Task: estimate the PET-OMAD-S (machine-learned potential) result for monoclinic Ag2Mo3 in C2/m.
Answer: lowest optical phonon at the zone centre (negative if imaginary) 61.22 cm⁻¹

Task: estimate the PET-OMat-S+D3(BJ) (machine-learned potential) result for monoclinic AlB2GaN4 in Cm.
Answer: lowest optical phonon at the zone centre (negative if imaginary) 188.5 cm⁻¹

Q: What does PET-MAD-S 1.6 (machine-learned potential) give for TiCu in P-6m2?
A: The lowest optical phonon at the zone centre (negative if imaginary) is 131.6 cm⁻¹.

Task: estimate the PET-OMat-S (machine-learned potential) result for TiCrSe2 in P-3m1.
Answer: lowest optical phonon at the zone centre (negative if imaginary) 158.9 cm⁻¹

Q: What does DFT-PBEsol give for tetragonal Al5As4Sb in I-4m2?
A: The lowest optical phonon at the zone centre (negative if imaginary) is 57.07 cm⁻¹.

Task: estimate the Stillinger-Weber (force field) result for rhombohedral HgS5Zn4 in R3m.
Answer: lowest optical phonon at the zone centre (negative if imaginary) 38.15 cm⁻¹

Q: What does DFT-PBE give for trigonal C2GeSi2Sn in P3m1?
A: The lowest optical phonon at the zone centre (negative if imaginary) is 73.52 cm⁻¹.

Q: What does PET-OMat-S (machine-learned potential) give for orthorhombic CrGeTe2 in Pnnm?
A: The lowest optical phonon at the zone centre (negative if imaginary) is -27.99 cm⁻¹.

Task: estimate the PET-MAD-S 1.6+D3(BJ) (machine-learned potential) result for BiSbSeTe2 in C2/m.
Answer: lowest optical phonon at the zone centre (negative if imaginary) 37.72 cm⁻¹

Q: What does PET-OMAD-S (machine-learned potential) give for monoclinic Au3CuSn4 in C2/m?
A: The lowest optical phonon at the zone centre (negative if imaginary) is 39.08 cm⁻¹.

Task: estimate the PET-OMAD-S+D3(BJ) (machine-learned potential) result for hexagonal Al2SSe in P6_3mc.
Answer: lowest optical phonon at the zone centre (negative if imaginary) 30.17 cm⁻¹

Q: What does Stillinger-Weber (force field) give for trigonal CdHgSSe in P3m1?
A: The lowest optical phonon at the zone centre (negative if imaginary) is 64.78 cm⁻¹.

Q: What does MEAM (force field) give for hexagonal CrNi3 in P-6m2?
A: The lowest optical phonon at the zone centre (negative if imaginary) is 98.47 cm⁻¹.

Task: estimate the DFT-PBEsol result for tetragonal Cl4H2Mg3 in I4/mmm.
Answer: lowest optical phonon at the zone centre (negative if imaginary) 47.38 cm⁻¹ and mean electronic relative permittivity 2.780

Q: What does DFT (LDA) give for orthorhombic CdHgS3Zn in Imm2?
A: The lowest optical phonon at the zone centre (negative if imaginary) is 32.25 cm⁻¹.

Q: What does PET-OMAD-S (machine-learned potential) give for WTiO4 in I-4m2?
A: The lowest optical phonon at the zone centre (negative if imaginary) is -51.29 cm⁻¹.

Task: estimate the DFT-PBEsol result for monoclinic Ag2In5 in C2/m.
Answer: lowest optical phonon at the zone centre (negative if imaginary) 29.55 cm⁻¹

Q: What does DFT-PBE give for trigonal C3Ta2V in P-3m1?
A: The lowest optical phonon at the zone centre (negative if imaginary) is 99.45 cm⁻¹.

Task: estimate the DFT-PBE result for hexagonal MgSe2Zn in P6_3mc.
Answer: lowest optical phonon at the zone centre (negative if imaginary) 32.27 cm⁻¹, mean electronic relative permittivity 5.898 and long-wavelength refractive index (mean over directions) 2.429

Task: estimate the MACE-MPA-0 (machine-learned potential) result for Ga5P4As in Imm2.
Answer: lowest optical phonon at the zone centre (negative if imaginary) 74.38 cm⁻¹

Q: What does SevenNet-l3i5 (machine-learned potential) give for orthorhombic CrNiTe2 in Imm2?
A: The lowest optical phonon at the zone centre (negative if imaginary) is 54.96 cm⁻¹.

Q: What does DFT-PBEsol give for orthorhombic Al4As5Ga in Imm2?
A: The lowest optical phonon at the zone centre (negative if imaginary) is 67.53 cm⁻¹ and the mean electronic relative permittivity is 10.27.

Task: estimate the PET-OMat-S (machine-learned potential) result for tetragonal AgAl2NiRu in I4mm.
Answer: lowest optical phonon at the zone centre (negative if imaginary) 98.86 cm⁻¹

Q: What does SevenNet-l3i5 (machine-learned potential) give for orthorhombic O4SiTi in Pmc2_1?
A: The lowest optical phonon at the zone centre (negative if imaginary) is 35.16 cm⁻¹.